formula & symmetry & functional & remark & ΔE_f [eV per atom] & experimental value \\
\hline
Sr4RhAg3 & R-3m, No. 166 & PBEsol & - & -0.18 & - \\
Ru2Al3 & I4/mmm, No. 139 & RPA@r²SCAN & - & -0.70 & - \\
Rb2NbI6 & Fm-3m, No. 225 & BEEF-vdW & - & -1.14 & - \\
Ca2LaCuSe4 & Cmmm, No. 65 & r²SCAN+D3(BJ) & doubtful: it includes the strain energy of another functional's geometry & -1.79 & - \\
double perovskite Sr2AlTaO6 & Fm-3m & RPA@r²SCAN & - & -3.39 & - \\
KSrP & P4/nmm, No. 129 & PBEsol & - & -0.70 & - \\
TiRuPtZn & F-43m, No. 216 & OFR2 & doubtful: it includes the strain energy of another functional's geometry & -0.68 & - \\
Hf2MnPt9 & P4/mmm, No. 123 & r2SCAN & - & -0.95 & - \\
LaAlO3 & P2_1/m, No. 11 & RPA@r²SCAN & - & -3.51 & LaAlO3 (perovskite, R-3c): formation enthalpy = -3.7345 eV/atom (298 K) \\
C9H7As3 & P-1, No. 2 & LDA & doubtful: it includes the strain energy of another functional's geometry & 0.41 & - \\
AgCu2AsSe3S & Cm, No. 8 & r2SCAN & - & -0.19 & - \\
Be2GeSiSb4 & I-4, No. 82 & PBEsol & - & 0.07 & - \\
HfPtCuIn & P4222 & PBEsol & - & -0.45 & - \\
C5H5FIN & P2_1/m, No. 11 & LDA & doubtful: it includes the strain energy of another functional's geometry & -0.31 & - \\
Zr3Pd2Ni2Bi2Sb2 & Pm & HSE06 & doubtful: it includes the strain energy of another functional's geometry & -0.65 & - \\
NiAgSn6 & P-3, No. 147 & HSE06 & doubtful: it includes the strain energy of another functional's geometry & 0.09 & - \\